Calculated properties

r2SCAN+rVV10 gives I4/mmm NbGa3(112) on Pm-3m MgPd(110) a work of separation per unit area of 2.55 J m⁻², a shortest nearest-neighbour distance across the interface of 2.56 angstrom and a contact potential across the interface of 0.133 eV. r2SCAN+rVV10 gives monolayer SnSe2 on Pd(111) (remark: the sheet didn't stay whole) an unrelaxed work of adhesion of 2.04 J m⁻², an interfacial separation d_int of 2.06 angstrom, a work function Φ of the contact of 5.27 eV and a VL shift on addition of the two-dimensional layer of -0.107 eV. r2SCAN+rVV10 with HSE06 band edges gives ruthenium aluminide (110)/calcium pyrotantalate (110) (remark: this method failed a lab check: a barrier's change between two metals on one substrate) an electron injection barrier of 1.46 eV and a hole injection barrier of 2.25 eV. r2SCAN+rVV10 gives IrGe(101) with a scandium monosilicide (010) overlayer a work of separation per unit area of 3.20 J m⁻², a shortest nearest-neighbour distance across the interface of 2.37 angstrom and a contact potential across the interface of -2.29 eV. HSE06 + spin-orbit coupling predicts that the magnesium selenide/CdxMg1−xSe (x = 0.8125) heterojunction on GaSb(001) has a conduction band discontinuity ΔEc (positive if higher in Cd0.8125Mg0.1875Se) of -1.06 eV, a valence band discontinuity ΔEv (positive if higher in MgSe) of -0.579 eV, a calculated Eg(MgSe) of 3.36 eV and a calculated Eg(Cd0.8125Mg0.1875Se) of 1.72 eV. r2SCAN+rVV10 predicts that magnesium tungstate (010) with a germanium(111) overlayer has a work of separation per unit area of 0.426 J m⁻², a shortest nearest-neighbour distance across the interface of 2.13 angstrom and an interface dipole (ID) of 1.41 eV. r2SCAN+rVV10 gives Ga3PO7(11-20) with a hafnium(10-10) overlayer a shortest nearest-neighbour distance across the interface of 2.01 angstrom. r2SCAN+rVV10 with HSE06 band edges gives calcium fluoride (111)/cubic zinc sulfide (111)B, lattice match 3 a valence band discontinuity ΔEv (positive if higher in CaF2) of -3.66 eV and a conduction band discontinuity ΔEc (positive if higher in CaF2) of 2.43 eV. r2SCAN+rVV10 with HSE06 band edges gives nickel bromide (0001)/copper scandium oxide (10-10) a valence band discontinuity ΔEv (positive if higher in NiBr2) of -1.25 eV and a conduction band discontinuity ΔEc (positive if higher in NiBr2) of -1.62 eV. r2SCAN+rVV10 gives cadmium oxide (100) with an yttrium nitride (100) overlayer a work of separation per unit area of 2.49 J m⁻², a shortest nearest-neighbour distance across the interface of 2.34 angstrom and an interface dipole (ID) of -0.719 eV. r2SCAN+rVV10 with HSE06 band edges gives As2SO6(001)/tin dioxide (101) a valence band discontinuity ΔEv (positive if higher in As2SO6) of 1.02 eV and a conduction band discontinuity ΔEc (positive if higher in As2SO6) of 3.89 eV. r2SCAN+rVV10 with HSE06 band edges gives the nickel(111)/fluorite-structured cadmium fluoride (111) interface an electron injection barrier of 0.489 eV. r2SCAN+rVV10 with HSE06 band edges predicts that titanium disulfide/monolayer α-In2Se3 (tetrahedral indium down) (remark: this method failed a lab check: a barrier's change between two contacts, against spectra) has an electron injection barrier of 1.32 eV and a hole injection barrier of 0.221 eV. r2SCAN+rVV10 gives orthorhombic bismuth vanadate (001) with a silver(111) overlayer (remark: this method failed a lab check: work of separation) a work of separation per unit area of 0.687 J m⁻². HSE06 + spin-orbit coupling gives the ZnxCd1−xSe (x = 0.4375)/Cd0.25Mg0.75S0.3125Se0.6875 heterojunction on InP(001) a conduction band discontinuity ΔEc (positive if higher in Cd0.25Mg0.75S0.3125Se0.6875) of 0.641 eV, a valence band discontinuity ΔEv (positive if higher in Zn0.4375Cd0.5625Se) of 0.710 eV, a calculated Eg(Zn0.4375Cd0.5625Se) of 1.68 eV and a calculated Eg(Cd0.25Mg0.75S0.3125Se0.6875) of 3.04 eV. r2SCAN+rVV10 gives cobalt chromite (100) with a ScPt3(100) overlayer (remark: this method failed a lab check: work of separation) a work of separation per unit area of 2.74 J m⁻². r2SCAN with hybrid band edges predicts that the gallium nitride–a-Ta0.9Nb0.1O2.5 interface (remark: a learned potential made the glass; this method failed a lab check: barrier for electrons) has a conduction band offset (CBO, Ta0.9Nb0.1O2.5 relative to GaN) of 1.04 eV. r2SCAN with HSE06 band edges gives Ga2AsSb(001) covered by zirconium (remark: this method failed a lab check: a barrier's change between two contacts on one III–V crystal; this method failed a lab check: a barrier's change between two nitrides or other such compounds on Si or Ge) an electron injection barrier of 0.0229 eV and a hole injection barrier of 0.389 eV. r2SCAN with HSE06 band edges predicts that InGaAs2(001) covered by NiGa (remark: this method failed a lab check: a barrier's change between two contacts on one III–V crystal; this method failed a lab check: a barrier's change between two nitrides or other such compounds on Si or Ge) has an electron injection barrier of 0.0784 eV and a hole injection barrier of 0.440 eV. r²SCAN predicts that calcium tungstate [I4_1/a] has a calculated band gap of 4.6 eV. r2SCAN+rVV10 gives cubic tantalum nitride (100) with a Ta3Al2C(100) overlayer a work of separation per unit area of 3.88 J m⁻², a shortest nearest-neighbour distance across the interface of 2.09 angstrom and a contact potential across the interface of 0.897 eV. r2SCAN+rVV10 with HSE06 band edges predicts that tantalum diantimonide (20-1)/zinc orthostannate (010) [spinel (110)] (remark: this method failed a lab check: a barrier's change between two metals on one substrate) has an electron injection barrier of 0.0230 eV and a hole injection barrier of 2.79 eV. r²SCAN gives AgBa/a-Al2O3 (remark: a learned potential made the glass) a workfunction of the detached gate metal of 2.35 eV and an unrelaxed W_sep of 2.03 J m⁻². r2SCAN+rVV10 with HSE06 band edges predicts that iron trigallide (111)/molybdenum diselenide (0001) has a valence band discontinuity ΔEv (positive if higher in FeGa3) of 0.349 eV and a conduction band discontinuity ΔEc (positive if higher in FeGa3) of -0.131 eV. r2SCAN+rVV10 with HSE06 band edges gives lead selenide (100)/tin telluride (100) a valence band discontinuity ΔEv (positive if higher in PbSe) of -0.772 eV and a conduction band discontinuity ΔEc (positive if higher in PbSe) of -0.716 eV. r2SCAN+rVV10 gives magnesium tetraboride (100) with a hexagonal boron nitride (0001) overlayer a work of separation per unit area of 0.388 J m⁻², a shortest nearest-neighbour distance across the interface of 2.66 angstrom and an interface dipole (ID) of -0.925 eV. r2SCAN with hybrid band edges predicts that the 4H-SiC–a-Hf0.5Sc0.5O1.27N0.32 interface (remark: a learned potential made the glass; this method failed a lab check: barrier for electrons) has a conduction band offset (CBO, Hf0.5Sc0.5O1.27N0.32 relative to 4H-SiC) of 0.222 eV. an estimate of the branch point (r2SCAN) gives TlInGa2Se4 [I422] an EBP − E_VBM of 0.42 eV. In experiments on the interface of CdS with Sb2Se3, the conduction band offset is 0.01 eV (Sb2Se3's edge is the higher, film, from valence band offset and separately derived band gaps, HAXPES Kraut method). r2SCAN+rVV10 with HSE06 band edges gives cubic cadmium sulfide (110)/antimony selenide (100), lattice match 2 a valence band discontinuity ΔEv (positive if higher in CdS) of -0.738 eV and a conduction band discontinuity ΔEc (positive if higher in CdS) of 0.0313 eV. r2SCAN+rVV10 with HSE06 band edges predicts that lanthanum oxysulfide (0001)/cubic germanium telluride (100), lattice match 2 has a valence band discontinuity ΔEv (positive if higher in La2O2S) of -2.38 eV and a conduction band discontinuity ΔEc (positive if higher in La2O2S) of 1.42 eV. r2SCAN+rVV10 with HSE06 band edges gives hexagonal boron nitride (0001)/indium antimonide (110) a valence band discontinuity ΔEv (positive if higher in BN) of -2.26 eV and a conduction band discontinuity ΔEc (positive if higher in BN) of 3.04 eV. r2SCAN+rVV10 gives F-43m CdSe(110) on I-42d CuGaS2(110) a work of separation per unit area of 0.435 J m⁻², a shortest nearest-neighbour distance across the interface of 2.52 angstrom and an interface dipole (ID) of -0.356 eV.